The (110) facet of Au5Ti3 (space group #123) (7.2 Å film) was studied in HSE06 (remark: doubtful: it includes the strain energy of another functional's geometry), where its surface energy γ equals 1.26 J/m^2.
The (110) surface of Ca2Pd3 (space group Cmce) (9.4 Å film) was studied in r2SCAN, where its surface energy γ equals 1.19 J/m^2.
The (100) facet of Zn2Ag2Ba (space group #139) (4.7 Å film) was studied in r2SCAN, where its surface energy γ equals 0.70 J/m^2.
Within PET-OMat-S (machine-learned potential), the (10-10) facet of GaAuPd2Sc4 (space group #166) (4.0 Å film) is found to have a surface energy γ of 1.23 J/m^2.
Within PBEsol, the (10-10) facet of ZnPt2Ge2 (space group #164) (11.2 Å film) is found to have a surface energy γ of 1.30 J/m^2.
The (100) facet of Zn2Ag2Ca (space group #139) (4.1 Å film) was studied in HSE06 (remark: doubtful: it includes the strain energy of another functional's geometry), where its surface energy γ equals 0.74 J/m^2.
Within HISS, the (11-20) facet of ordered In0.5Ga0.5O (space group #166) (6.0 Å film) (remark: doubtful: it includes the strain energy of another functional's geometry) is found to have a surface energy γ of 1.26 J/m^2.
Within PET-OMat-S (machine-learned potential), the (11-20) facet of NiZr2AsP (space group #194) (7.6 Å film) is found to have a surface energy γ of 1.66 J/m^2.
Within r2SCAN+SOC, the (110) facet of Bi2SnHg (space group #225) (13.5 Å film) (remark: doubtful: it includes the strain energy of another functional's geometry) is found to have a surface energy γ of 0.19 J/m^2.
The (100) surface of TiMo2Al2 (space group P4/mbm) (6.7 Å film) was studied in r2SCAN, where its surface energy γ equals 2.80 J/m^2.
The (110) facet of Sn4RhLa2 (space group #38) (4.8 Å film) was studied in r2SCAN, where its surface energy γ equals 0.91 J/m^2.
Within MEAM (force field), the (010) surface of CrCo5 (space group Cm) (3.7 Å film) is found to have a surface energy γ of 2.06 J/m^2.
Within PBEsol, the (010) facet of Ni2Ti13 (space group #2) (12.8 Å film) is found to have a surface energy γ of 2.25 J/m^2.
The (11-20) facet of YCaSeS (space group #160) (5.9 Å film) was studied in TM (remark: doubtful: it includes the strain energy of another functional's geometry), where its surface energy γ equals 1.13 J/m^2.
The (11-20) facet of Sn6CuAu2Ni3 (space group #162) (3.5 Å film) was studied in MACE-MPA-0 (machine-learned potential), where its surface energy γ equals 0.66 J/m^2.
The (100) facet of Zn2WTi5 (space group #139) (6.8 Å film) was studied in HSE06 (remark: doubtful: it includes the strain energy of another functional's geometry), where its surface energy γ equals 2.19 J/m^2.
Within HISS+SOC, the (100) surface of CaPt2Ga2 (space group P4/nmm) (8.2 Å film) (remark: doubtful: it includes the strain energy of another functional's geometry) is found to have a surface energy γ of 1.20 J/m^2.
The (100) surface of AgBiSTe (space group P4/nmm) (4.7 Å film) was studied in r2SCAN+SOC (remark: doubtful: it includes the strain energy of another functional's geometry), where its surface energy γ equals 0.13 J/m^2.
Within PET-MAD-S 1.6 (machine-learned potential), the (100) surface of AgCd2AlS4 (space group I-42m) (8.6 Å film) is found to have a surface energy γ of 0.71 J/m^2.
The (10-10) facet of CoIr5 (space group #189) (16.1 Å film) was studied in rMS-RPBEl (remark: not the ground state; doubtful: it includes the strain energy of another functional's geometry), where its surface energy γ equals 3.14 J/m^2.
Within TM, the (100) facet of Ga2Cu3Au6 (space group #2) (13.7 Å film) (remark: doubtful: it includes the strain energy of another functional's geometry) is found to have a surface energy γ of 1.41 J/m^2.
The (001) facet of NiZrSi (space group #139) (6.5 Å film) was studied in SevenNet-l3i5 (machine-learned potential), where its surface energy γ equals 1.76 J/m^2.
The (001) facet of Ti6C2O (space group #136) (4.6 Å film) was studied in HSE06 (remark: doubtful: it includes the strain energy of another functional's geometry), where its surface energy γ equals 3.29 J/m^2.
The (110) facet of Ir2HfMg (space group #225) (11.2 Å film) was studied in PBEsol, where its surface energy γ equals 2.30 J/m^2.